| Formula | Space group | System | Theory | Average volume per atom [Å^3/atom] |
|---|---|---|---|---|
| monoclinic Pb2Cd2SnSe5 | C2/m, #12 | - | hybrid DFT (HSE06) | 26.4 |
| tetragonal CSe2 | P4_2/mnm, #136 | at 2 GPa | r2SCAN+D4 | 25.4 |
| Fe3Co3Pt2Ni2 | P4mm | - | MACE-MPA-0 (machine-learned potential) | 12.4 |
| orthorhombic GaSe3 | Cmcm, #63 | - | r2SCAN+D3(BJ) | 23.0 |